Calculated properties

Crystal & System & Method & Result \\
\hline
the gas-phase ligand exchange TiI4 + SiH(CH3)3 → TiHI3 + SiI(CH3)3 & - & ωB97X-D3(BJ) & new Ti–H bond length in the first product 1.65 Å; Ti–H Mayer bond order in the first product (new bond) 0.97; Hirshfeld partial charge on the Ti atom of the first product 0.24 e; length of the new silicon–iodine bond in the second reaction product 2.45 Å; Mayer bond index for the Si-I bond formed in the second product 1.06; Hirshfeld charge of the silicon atom in the second product 0.35 e \\
the gas-phase ligand exchange TiI4 + BH3 → TiHI3 + BH2I & - & ωB97X-D3(BJ) & new Ti–H bond length in the first product 1.65 Å; Ti–H Mayer bond order in the first product (new bond) 0.97; Hirshfeld partial charge on the Ti atom of the first product 0.24 e; length of the new boron–iodine bond in the second reaction product 2.10 Å; Mayer bond index for the B-I bond formed in the second product 1.36; Hirshfeld charge of the boron atom in the second product 0.12 e \\
gas-phase ligand exchange Ti(N(CH3)2)2Cl2 + AlH3 → TiH(N(CH3)2)Cl2 + AlH2(N(CH3)2) & - & ωB97X-D3(BJ) & new Ti–H bond length in the first product 1.67 Å; Ti–H Mayer bond order in the first product (new bond) 0.95; Hirshfeld partial charge on the Ti atom of the first product 0.43 e; length of the new aluminum–nitrogen bond in the second reaction product 1.77 Å; Mayer bond index for the Al-N bond formed in the second product 1.20; Hirshfeld charge of the aluminum atom in the second product 0.49 e \\
gaseous TiH2 & name: titanium dihydride & ωB97X-D3(BJ) & distance from central Ti to ligand H 1.771 Å; ∠H–Ti–H 125 deg \\
the gas-phase ligand exchange TiBr4 + AlH3 → TiHBr3 + AlH2Br & - & ωB97X-D3(BJ) & new Ti–H bond length in the first product 1.65 Å; Ti–H Mayer bond order in the first product (new bond) 0.97; Hirshfeld partial charge on the Ti atom of the first product 0.34 e; length of the new aluminum–bromine bond in the second reaction product 2.25 Å; Mayer bond index for the Al-Br bond formed in the second product 1.18; Hirshfeld charge of the aluminum atom in the second product 0.49 e \\